DFT results

| Formula | Symmetry | System | Functional | Remark | Result |
|---|---|---|---|---|---|
| AgMg2Sr | Cmcm | - | BEEF-vdW | doubtful: the k-mesh, or the interpolation on it, may be too coarse | density of states within about 0.2 eV of the Fermi energy 0.558 states/eV per atom |
| InZnAsS | R3m | constrained to the CdInAsS lattice | PBEsol | - | stiffness matrix element C44 22.10 GPa; Poisson's ratio from the Hill-averaged bulk and shear moduli 0.236; longitudinal wave velocity of the polycrystalline aggregate 3.904 km/s; transverse acoustic velocity vT in polycrystalline form 2.296 km/s; Debye temperature from elastic constants 253.8 K |
| ReVSe3Te | Pm | (001) biaxial strain, ε = -2% | r2SCAN+D3(BJ) | - | longest Se–neighbour distance in the first coordination sphere 2.595 Å; strain perpendicular to the (001) plane 2.501 % |
| TiPt3Se6Te2 | P3m1 | - | HSE12 | doubtful: the k-mesh, or the interpolation on it, may be too coarse | net spin moment 0.0 μB/atom |
| Ga2SrP2 | P63/mmc | - | PBEsol+D3(BJ) | - | heat of formation -0.7 eV atom⁻¹ |
| MgK2H4 | I4/mmm | - | GW (G0W0@PBEsol) | - | calculated bandgap 5.7 eV |
| CuCoPtTi | Pmmm | - | PBEsol+DMFT | - | calculated bandgap 0.0 eV |
| Pt4SnS7Se3 | P3m1 | - | GFN1-xTB (tight binding) | doubtful: it relaxed to a cell whose proportions differ from the given one's by over 8% | calculated bandgap 0.0 eV |
| SnFe7 | I4/mmm | - | PBEsol+DMFT | - | largest local d moment surviving at long times in the paramagnet 2.347 Bohr magnetons; largest instantaneous d-shell moment m_inst 2.610 Bohr magnetons |
| FeRhPd2 | P4/mmm | spins up-up-down | PBEsol | doubtful | energy difference E − E(ferromagnetic start) 43.84 meV per Fe atom |
| Na5H4F | R-3m | - | LDA | - | hole conductivity effective mass (directional harmonic mean) 2.034 m_0 |
| WMoO6 | - | sheet, +0.8% biaxial strain in its plane | LDA | doubtful | E_vac − E_VBM 8.3 eV |
| AuAgAl2O4 | P-6m2 | - | r2SCAN | - | heat of formation -2.2 eV atom⁻¹ |
| AlMg2Si2 | Immm | +0.8% axial strain in the [010] direction | r2SCAN+D3(BJ) | - | cell volume per atom 18 Å^3/atom |
| CuAgCo2 | Cm | - | SevenNet-l3i5 (machine-learned potential) | - | Hill shear modulus 48.28 GPa; VRH-averaged elastic modulus E 131.0 GPa; highest Gamma-point phonon wavenumber of the calculated cell 280.9 cm⁻¹; relative energy E_rel (reference: P4mm ordering) -5.941 meV per atom; Poisson's ratio from the Hill-averaged bulk and shear moduli 0.357; longitudinal wave velocity of the polycrystalline aggregate 4.863 km/s |
| VNbTi2O8 | P2/m | (001) biaxial strain, ε = +1.5% | r2SCAN | - | net spin moment 0.2 μB/atom |